Task: estimate the HSE06 with spin-orbit coupling result for NiAs-type BeTe in P63/mmc.
Answer: SOC-induced band gap narrowing (HSE06) 0.00 eV

Task: estimate the DFT (r2SCAN) result for a neutral Co vacancy in Mn4Co4Ni4GeSi3 in Cmmm.
Answer: total magnetic moment change ΔM upon vacancy formation -2.14 μB

Q: What does r2SCAN+rVV10 give for KTlLa2Se4 in R-3m?
A: The formation energy is -1.9 eV per atom.

Task: estimate the DFT (r2SCAN) result for Cu2GeTeSe2 in Imm2.
Answer: density 5.79 g/cc, formation energy with respect to competing phases 11 meV/atom, cohesion energy 3.40 eV per atom and D(E_F) 0.03 per eV per atom